{"compound": "ε-In₂S₃", "system": "(101̄1) surface plane, 11.0 Å thick film", "method": "PBE+D3", "conduction band minimum below the vacuum level [eV]": 5.31}